As_Si in the film at the a-Ti0.50Si0.50/Si interface (sample 8, site 2, neighbors: 2 Ti, 4 Si) by HSE06 + spin-orbit coupling -> segregation energy relative to the bulk -0.66 eV, electron SBH shift 0.038 eV
insertion GeH2 + H3Si–SiH2F → H3Si–GeH2–SiH2F by CCSD(T) at the basis limit -> insertion barrier height -6.53 kJ mol⁻¹, product energy relative to separated reactants -184.29 kJ mol⁻¹, singlet-to-triplet excitation energy of the inserting species 112.28 kJ mol⁻¹
insertion SiF2 + H3CH2Si–PH2 → H3CH2Si–SiF2–PH2 by CCSD(T) at the basis limit -> binding energy (BE) of the intermediate complex 18.26 kJ mol⁻¹, insertion barrier height 82.75 kJ mol⁻¹, product energy relative to separated reactants -125.10 kJ mol⁻¹
insertion AlCl + H3Si–SiH3 → H3Si–AlCl–SiH3 by CCSD(T) (PySCF, basis: cc-pV(T+d)Z) -> insertion barrier height 141.18 kJ mol⁻¹